First-principles data

Ba₂AlTaO₆ in Fm3̄m, cubic | PBEsol (remark: without LO-TO splitting) | highest-frequency Γ mode without LO–TO splitting 780 cm^-1
TiTaCo₂Si₂ in Amm2, orthorhombic, -3.6% biaxial strain in the (010) plane, other dimensions held | r2SCAN (remark: without LO-TO splitting) | highest-frequency Γ mode without LO–TO splitting 489 cm^-1
Cs2YbCl4 in I4/mmm, -0.75% biaxial strain in the (001) plane | HSE06 | V/N 36.7 A^3/atom
CaBi₂SnO₆ in R3, rhombohedral | PBEsol | min. optical phonon freq. at Γ (imag. as negative) 76.97 cm^-1 | direction-averaged optical dielectric constant 5.656 | orientationally averaged refractive index in the long-wavelength limit 2.378 | optical anisotropy Δn (ne − no) -0.078
Nb₃Fe₂Pd in P4/mmm, tetragonal | HSE06 (remark: doubtful) | V/N 15.7 A^3/atom
Ga₆AlAsSb₆ in Imm2, orthorhombic, -0.5% uniaxial strain along [100] | PET-OMAD-S (machine-learned potential) | energy difference ΔE with respect to the unstrained lattice 0.147 meV per atom | uniaxial normal stress (compression negative) -0.358 GPa
AlIrZn₂ in I4̄m2, tetragonal | r2SCAN | V/N 13.7 A^3/atom
YLu3Zr2P6 in Amm2, +1.5% biaxial strain in the (010) plane | HSE06 | calculated E_gap 0.00 eV
V2Ru in P-3m1 | r2SCAN+rVV10 | electronic density of states near the Fermi level (within about 0.2 eV) 0.504 states/eV per atom
MgSn₂P₂ in Cmc2₁, orthorhombic | HSE06 | formation energy -0.19 eV/atom
P₂Se₃ in P3̄m1, trigonal | rVV10 (remark: without LO-TO splitting) | highest-frequency Γ mode without LO–TO splitting 334 cm^-1
SnB2TiSe6 in R-3 | PBEsol | min. optical phonon freq. at Γ (imag. as negative) 31.53 cm^-1
NSe2O in P-1, at 0.5 GPa | HSE06+D3(BJ) (remark: without LO-TO splitting) | highest-frequency Γ mode without LO–TO splitting 903 cm^-1
MoV₂N in C2/m, monoclinic | r2SCAN | density 7.460 g/cc | mean nearest-neighbour distance 1.989 Å | a-axis length 7.881 Å | unit-cell edge length b 4.322 Å | c lattice constant 2.796 Å | β (conventional cell) 97.94 °
PdCo₈ in I4/mmm, tetragonal | OFR2 | magnetic moment per atom 1.58 μ_B/atom
ZnAlBiS in R3m | HSE06 (remark: doubtful: it includes the strain energy of another functional's geometry) | formation energy -0.39 eV/atom
ScIn₂GaN₄ in C2/m, monoclinic, +3% biaxial strain in the (010) plane | PBEsol | min. optical phonon freq. at Γ (imag. as negative) -91.00 cm^-1
ScIn₂AlN₄ in R3̄m, rhombohedral, +2.4% biaxial strain in the (0001) plane | PBEsol | V/N 11.5 A^3/atom
Ta2VB4 in Immm | SCAN (remark: doubtful: it includes the strain energy of another functional's geometry) | formation energy -0.73 eV/atom
ordered Ga₀.₂₅Al₀.₇₅As in P3̄m1, trigonal | LDA | calculated E_gap 0.00 eV [experimental value: Ga0.25Al0.75As (alloy, F-43m): band gap 2.0 eV (300 K, indirect, Schottky barrier photoresponse)]
TaRh₂ in Cmmm, orthorhombic | r2SCAN+SOC | electronic density of states near the Fermi level (within about 0.2 eV) 0.445 states/eV per atom
BaCaGe₂O₆ in Fm3̄m, cubic | rigid-ion Morse (force field) | polycrystalline P-wave velocity 7.464 km/s | polycrystalline shear wave velocity 4.189 km/s | Debye temperature from elastic wave velocities 618.3 K
HfSnO₄ in I4₁/amd, tetragonal | MACE-MPA-0+D3(BJ) (machine-learned potential) | formation energy -2.57 eV/atom
Si in Ia-3, -1.2% uniaxial strain along [111] | PET-MAD-S 1.6 (machine-learned potential) | energy difference ΔE with respect to the unstrained lattice 1.151 meV per atom | uniaxial normal stress (compression negative) -1.751 GPa